First-principles data

Compound  Case  Method  Remark  Thermochemical threshold energy at 0 K [eV]
NH2⁻ formation from gaseous WF(NH2) by electron-induced ion-pair dissociation, leaving WF⁺  -  ωB97M-V//ωB97X-D3(BJ)  not checked against measurements; a ground state's spin is unsure  11.94
gas-phase dissociative electron attachment e⁻ + BMe2(NEt2) → BMe(NEt2) + CH3⁻  -  ωB97M-V//ωB97X-D3(BJ)  not checked against measurements  4.40
gas-phase dissociative ionization e⁻ + SnCl3(dmae) → SnCl2(dmae) + Cl⁺ + 2 e⁻  dmae: 2-dimethylaminoethoxo  ωB97M-V//ωB97X-D3(BJ)  not checked against measurements  16.60
dissociative electron capture by gaseous CH3I to give CH2I + H⁻  -  ωB97M-V//ωB97X-D3(BJ)  not checked against measurements  3.53
gas-phase reaction e + TaH4 → TaH3 + H⁺ + 2e  -  r2SCAN-D4//ωB97X-D3(BJ)  not checked against measurements  16.54
gas-phase reaction e + RuHF → RuF + H⁺ + 2e  -  B2GP-PLYP-D3(BJ)//ωB97X-D3(BJ)  not checked against measurements; a ground state's spin is unsure  16.21
gas-phase dissociative electron attachment e⁻ + SiF4(NMe3) → SiF3(NMe3) + F⁻  -  B2GP-PLYP-D3(BJ)//ωB97X-D3(BJ)  not checked against measurements  3.37
gas-phase dissociative ionization e⁻ + HfF4(NMe3) → HfF3(NMe3) + F⁺ + 2 e⁻  -  PBE0-D3(BJ)//ωB97X-D3(BJ)  not checked against measurements  24.29
gas-phase dissociative electron attachment e⁻ + IrMe2 → IrMe⁻ + CH3  -  r2SCAN-D4//ωB97X-D3(BJ)  not checked against measurements  1.51
gas-phase dissociative ionization e⁻ + Zr(CH2SiMe3)Cl3 → ZrCl3⁺ + CH2SiMe3 + 2 e⁻  -  ωB97M-V//ωB97X-D3(BJ)  not checked against measurements  11.05
gas-phase ion-pair formation e⁻ + GeCl3(OMe) → GeCl2(OMe)⁺ + Cl⁻ + e⁻  -  r2SCAN-D4//ωB97X-D3(BJ)  not checked against measurements  8.33
dissociative electron capture by gaseous GaI3 to give GaI2 + I⁻  -  ωB97M-V//ωB97X-D3(BJ)  not checked against measurements  -0.25
gas-phase EI fragmentation SiH2(NH2) + e⁻ → [SiH(NH2)]⁺ + H + 2e⁻  -  CCSD(T)//ωB97X-D3(BJ)  not checked against measurements  10.64
gas-phase dissociative electron attachment e⁻ + GeMe → Ge + CH3⁻  -  B2GP-PLYP-D3(BJ)//ωB97X-D3(BJ)  not checked against measurements; an atom's spin-orbit lowering may be too small  2.61
gas-phase EI fragmentation AlFI + e⁻ → [AlF]⁺ + I + 2e⁻  -  CCSD(T)//ωB97X-D3(BJ)  not checked against measurements  11.04
electron-impact cracking of Co(CO)2(NO)(PH3) gas to Co(CO)2(PH3)⁺ + NO + 2e⁻  -  r2SCAN-D4//ωB97X-D3(BJ)  not checked against measurements  9.68